Calculated properties

Q: What does ωB97M-V/SMD//B3LYP-D4 give for the cleavage of the Mo–O bond by aqueous HF₂⁻ in the MoO₂(OH)-OMoO₂OH cluster model of MoO₃ (4 further explicit waters, etchant at 1 mol/L, a path on which the metal first binds the new group) (remark: this method missed its lab check; the metal has fewer neighbors than in many solids, so may react far more easily than its film; the metal may hold too few waters; ωB97M-V's barriers on metals are below measured ones; forms with a further bridge, which can be much lower, were left out)?
A: The ΔE‡_elec(gas) contribution to ΔG‡ (25 °C) is 8.0 kJ/mol, the implicit-solvent correction to the activation free energy at 25 °C is 23.9 kJ/mol, the ΔZPVE term in ΔG‡ (25 °C) is -3.8 kJ/mol, the thermal enthalpy term ΔH‡_therm of the Gibbs energy of activation at 25 °C is -0.9 kJ/mol and the −TΔS contribution to ΔG‡ at 25 °C is -0.3 kJ/mol.

Task: estimate the ωB97M-V/SMD//B3LYP-D4 result for the cleavage of the Si–O bond by aqueous OH⁻ in the SiF₃-OSi(OH)₃ cluster model of SiO₂ (2 further explicit waters, etchant at 1 mol/L, associative path) (remark: this method missed its lab check).
Answer: ΔE‡_elec(gas) contribution to ΔG‡ (25 °C) 102.2 kJ/mol, implicit-solvent correction to the activation free energy at 25 °C -28.0 kJ/mol, ΔZPVE term in ΔG‡ (25 °C) -8.7 kJ/mol, thermal enthalpy term ΔH‡_therm of the Gibbs energy of activation at 25 °C -6.2 kJ/mol and −TΔS contribution to ΔG‡ at 25 °C 14.5 kJ/mol

Task: estimate the ωB97M-V/SMD//B3LYP-D4 result for Si-N bond cleavage in SiF₃-NHSiH₃ (silicon nitride cluster model) by CH3COOH in water (3 further explicit waters, etchant at 1 mol/L, associative path) (remark: this method missed its lab check; another of the molecules may react from a side branch more easily; ωB97M-V's Si-N barriers are far below those from measured etch rates).
Answer: ΔE‡_elec(gas) contribution to ΔG‡ (25 °C) 74.9 kJ/mol, implicit-solvent correction to the activation free energy at 25 °C -14.8 kJ/mol, thermal enthalpy term ΔH‡_therm of the Gibbs energy of activation at 25 °C 0.4 kJ/mol and −TΔS contribution to ΔG‡ at 25 °C -3.5 kJ/mol

Q: What does ωB97M-V/SMD//B3LYP-D4 give for the aqueous cleavage of the Si-O bond of Si(CH3)2(OH)-OSi(OH)3 (a cluster model of a low-k organosilicate) by HF2⁻ (3 further explicit waters, etchant at 1 mol/L, associative path) (remark: this method missed its lab check; a lower path may exist; rough, as its top isn't a saddle)?
A: The ΔE‡_elec(gas) contribution to ΔG‡ (25 °C) is -109.5 kJ/mol, the implicit-solvent correction to the activation free energy at 25 °C is 96.1 kJ/mol, the ΔZPVE term in ΔG‡ (25 °C) is 22.7 kJ/mol, the thermal enthalpy term ΔH‡_therm of the Gibbs energy of activation at 25 °C is -8.5 kJ/mol and the −TΔS contribution to ΔG‡ at 25 °C is 73.7 kJ/mol.

Q: What does ωB97M-V/SMD//B3LYP-D4 give for the wet step in which water, helped by H₃PO₄, hydrolyses the Si-O bond of Si(OH)₃-OSi(CH₃)₃ (silylated oxide or low-k film cluster model) in aqueous solution (3 further explicit waters, etchant at 1 mol/L, associative path) (remark: this method missed its lab check)?
A: The ΔE‡_elec(gas) contribution to ΔG‡ (25 °C) is -22.9 kJ/mol, the implicit-solvent correction to the activation free energy at 25 °C is 51.0 kJ/mol, the ΔZPVE term in ΔG‡ (25 °C) is -2.5 kJ/mol, the thermal enthalpy term ΔH‡_therm of the Gibbs energy of activation at 25 °C is -0.8 kJ/mol and the −TΔS contribution to ΔG‡ at 25 °C is 57.4 kJ/mol.

Q: What does ωB97M-V/SMD//B3LYP-D4 give for F⁻-induced cleavage of the Si-C bond of Si(OH)₃-C₆H₅ in water (cluster model of an as-deposited or plasma-treated low-k film) (3 further explicit waters, etchant at 1 mol/L, associative path) (remark: this method missed its lab check)?
A: The ΔE‡_elec(gas) contribution to ΔG‡ (25 °C) is -10.4 kJ/mol, the implicit-solvent correction to the activation free energy at 25 °C is 80.5 kJ/mol, the ΔZPVE term in ΔG‡ (25 °C) is 5.6 kJ/mol, the thermal enthalpy term ΔH‡_therm of the Gibbs energy of activation at 25 °C is -5.0 kJ/mol and the −TΔS contribution to ΔG‡ at 25 °C is 65.2 kJ/mol.

Task: estimate the ωB97M-V/SMD//B3LYP-D4 result for the aqueous cleavage of the Sn-O bond of Sn(CH3)(OH)2-OSn(OH)2CH3 (a cluster model of a tin-oxo resist) by HF (3 further explicit waters, etchant at 1 mol/L, a path on which the metal first binds the new group) (remark: this method missed its lab check; the metal has fewer neighbors than in many solids, so may react far more easily than its film; the metal may hold too few waters; ωB97M-V's barriers on metals are below measured ones; forms with a further bridge, which can be much lower, were left out).
Answer: ΔE‡_elec(gas) contribution to ΔG‡ (25 °C) 6.9 kJ/mol, implicit-solvent correction to the activation free energy at 25 °C 15.2 kJ/mol, ΔZPVE term in ΔG‡ (25 °C) 0.3 kJ/mol, thermal enthalpy term ΔH‡_therm of the Gibbs energy of activation at 25 °C -2.6 kJ/mol and −TΔS contribution to ΔG‡ at 25 °C 5.4 kJ/mol

Q: What does ωB97M-V/SMD//B3LYP-D4 give for the aqueous cleavage of the Si-O bond of Si(OH)3-OSi(CH3)3 (a cluster model of a silylated oxide or low-k film) by HF with H3O⁺ (3 further explicit waters, etchant at 1 mol/L, its parts already together, associative path) (remark: this method missed its lab check)?
A: The ΔE‡_elec(gas) contribution to ΔG‡ (25 °C) is -66.1 kJ/mol, the implicit-solvent correction to the activation free energy at 25 °C is 50.5 kJ/mol, the ΔZPVE term in ΔG‡ (25 °C) is 17.8 kJ/mol, the thermal enthalpy term ΔH‡_therm of the Gibbs energy of activation at 25 °C is -4.9 kJ/mol and the −TΔS contribution to ΔG‡ at 25 °C is 67.7 kJ/mol.

Q: What does ωB97M-V/SMD//B3LYP-D4 give for the aqueous cleavage of the Si-O bond of Si(C2H5)(CH3)2-OSiH3 (a cluster model of a silylated oxide or low-k film) by water (helped by H3PO4) (3 further explicit waters, etchant at 1 mol/L, direct path with no adduct) (remark: this method missed its lab check)?
A: The ΔE‡_elec(gas) contribution to ΔG‡ (25 °C) is 52.0 kJ/mol, the implicit-solvent correction to the activation free energy at 25 °C is -18.9 kJ/mol, the ΔZPVE term in ΔG‡ (25 °C) is 9.1 kJ/mol, the thermal enthalpy term ΔH‡_therm of the Gibbs energy of activation at 25 °C is -0.9 kJ/mol and the −TΔS contribution to ΔG‡ at 25 °C is 57.6 kJ/mol.

Task: estimate the ωB97M-V/SMD//B3LYP-D4 result for the aqueous oxidation of the Ge-H bond of GeH(SiH3)2-H (a cluster model of SiGe) by H2O2 with F⁻ (3 further explicit waters, etchant at 1 mol/L, its parts already together, one-step oxidation) (remark: this method missed its lab check; B3LYP-D4 and ωB97M-V disagree, so the saddle may be misplaced; probably too high, as this functional overestimates saddles with a long O-O bond; ωB97M-V's barriers for Ge and SiGe are far above those from measured etch rates).
Answer: ΔE‡_elec(gas) contribution to ΔG‡ (25 °C) 114.5 kJ/mol, implicit-solvent correction to the activation free energy at 25 °C 10.2 kJ/mol, ΔZPVE term in ΔG‡ (25 °C) -8.5 kJ/mol, thermal enthalpy term ΔH‡_therm of the Gibbs energy of activation at 25 °C 3.6 kJ/mol and −TΔS contribution to ΔG‡ at 25 °C 42.3 kJ/mol

Task: estimate the ωB97M-V/SMD//B3LYP-D4 result for the Si–N bond-breaking reaction of the SiCN model cluster Si(CH₃)(OH)₂-NHSiH₃ with HF and HCl in water (3 further explicit waters, etchant at 1 mol/L, its parts already together, associative path) (remark: this method missed its lab check; ωB97M-V's Si-N barriers are far below those from measured etch rates).
Answer: ΔE‡_elec(gas) contribution to ΔG‡ (25 °C) 56.5 kJ/mol, implicit-solvent correction to the activation free energy at 25 °C -34.0 kJ/mol, ΔZPVE term in ΔG‡ (25 °C) -1.7 kJ/mol, thermal enthalpy term ΔH‡_therm of the Gibbs energy of activation at 25 °C -2.3 kJ/mol and −TΔS contribution to ΔG‡ at 25 °C 4.7 kJ/mol

Q: What does ωB97M-V/SMD//B3LYP-D4 give for the aqueous cleavage of the Si-Ge bond of Si(GeH3)(SiH3)(OH)-GeH3 (a cluster model of SiGe) by F⁻ (3 further explicit waters, etchant at 1 mol/L, associative path) (remark: this method missed its lab check; ωB97M-V's barriers for Ge and SiGe are far above those from measured etch rates)?
A: The ΔE‡_elec(gas) contribution to ΔG‡ (25 °C) is -97.7 kJ/mol, the implicit-solvent correction to the activation free energy at 25 °C is 87.7 kJ/mol, the ΔZPVE term in ΔG‡ (25 °C) is -5.2 kJ/mol, the thermal enthalpy term ΔH‡_therm of the Gibbs energy of activation at 25 °C is -1.5 kJ/mol and the −TΔS contribution to ΔG‡ at 25 °C is 58.5 kJ/mol.

Q: What does ωB97M-V/SMD//B3LYP-D4 give for the cleavage of the Ge–Si bond by aqueous OH⁻ in the GeH₂(SiH₃)-SiH₃ cluster model of SiGe (1 further explicit water, etchant at 1 mol/L, direct path with no adduct) (remark: this method missed its lab check; with so few waters the barrier may be far off; ωB97M-V's barriers for Ge and SiGe are far above those from measured etch rates)?
A: The ΔE‡_elec(gas) contribution to ΔG‡ (25 °C) is -55.5 kJ/mol, the implicit-solvent correction to the activation free energy at 25 °C is 121.9 kJ/mol, the ΔZPVE term in ΔG‡ (25 °C) is -7.6 kJ/mol, the thermal enthalpy term ΔH‡_therm of the Gibbs energy of activation at 25 °C is 1.6 kJ/mol and the −TΔS contribution to ΔG‡ at 25 °C is 36.2 kJ/mol.

Task: estimate the ωB97M-V/SMD//B3LYP-D4 result for the aqueous cleavage of the Si-N bond of SiF3-NHSiH3 (a cluster model of silicon nitride) by OH⁻ (no further explicit waters, etchant at 1 mol/L, associative path) (remark: this method missed its lab check; with so few waters the barrier may be far off; ωB97M-V's Si-N barriers are far below those from measured etch rates).
Answer: ΔE‡_elec(gas) contribution to ΔG‡ (25 °C) 138.3 kJ/mol, implicit-solvent correction to the activation free energy at 25 °C -7.2 kJ/mol, ΔZPVE term in ΔG‡ (25 °C) -12.6 kJ/mol, thermal enthalpy term ΔH‡_therm of the Gibbs energy of activation at 25 °C -0.3 kJ/mol and −TΔS contribution to ΔG‡ at 25 °C -0.4 kJ/mol

Task: estimate the ωB97M-V/SMD//B3LYP-D4 result for aqueous-phase rupture of the Si–N linkage in Si(CH₂SiH₃)(OH)₂-NHSiH₃, a cluster mimicking SiCN, by OH⁻ in the presence of N(CH₃)₄⁺ (3 further explicit waters, etchant at 1 mol/L, its parts already together, associative path) (remark: this method missed its lab check; ωB97M-V's Si-N barriers are far below those from measured etch rates).
Answer: ΔE‡_elec(gas) contribution to ΔG‡ (25 °C) 149.6 kJ/mol, implicit-solvent correction to the activation free energy at 25 °C -89.9 kJ/mol, ΔZPVE term in ΔG‡ (25 °C) -1.2 kJ/mol, thermal enthalpy term ΔH‡_therm of the Gibbs energy of activation at 25 °C -7.0 kJ/mol and −TΔS contribution to ΔG‡ at 25 °C 15.8 kJ/mol

Task: estimate the ωB97M-V/SMD//B3LYP-D4 result for the GeF₃-NHGe(OH)₃ + H₃PO₄ reaction in water (Ge–N cleavage, cluster model of an oxidized Ge nitride surface) (3 further explicit waters, etchant at 1 mol/L, associative path) (remark: this method missed its lab check).
Answer: ΔE‡_elec(gas) contribution to ΔG‡ (25 °C) 96.4 kJ/mol, implicit-solvent correction to the activation free energy at 25 °C -31.6 kJ/mol, ΔZPVE term in ΔG‡ (25 °C) -1.8 kJ/mol, thermal enthalpy term ΔH‡_therm of the Gibbs energy of activation at 25 °C 0.7 kJ/mol and −TΔS contribution to ΔG‡ at 25 °C -2.5 kJ/mol